Calculated properties

Crystal  Space group  Theory  Absorption of a small sphere in water (400 to 700 nm) [μm²/μm³]  Absorption of a small sphere in water (700 to 1350 nm) [μm²/μm³]
Cu3 Ge4 Sr2 Zn1  P-4m2, tetragonal  r²SCAN  23  6.6
Ge1 Hf1 Ir1  P-62m, hexagonal  r²SCAN  10  4.3
YAu2Zn4  P42/mnm  r²SCAN  15  4.0
Y1 Zn1 Zr2  Immm, orthorhombic  r²SCAN  14  4.7
MoSi  P213  r²SCAN  10  7.3
Ir1 Mg1 Pt2  Cmmm, orthorhombic  r²SCAN  16  3.5
Al6 Ge4 Pt1 Y2  R-3m, rhombohedral  r²SCAN  12  5.7
Hf3 Pt4  R-3, rhombohedral  r²SCAN  15  5.2
Sr3Pt7Ag2  R-3m  r²SCAN  19  4.1
In2 Pd5 Y1  I4/mmm, tetragonal  r²SCAN  14  6.1
Ag3 Pd2  P4/mmm, tetragonal  r²SCAN  23  5.3
In6Ga8Sn  R-3  r²SCAN  9.6  2.2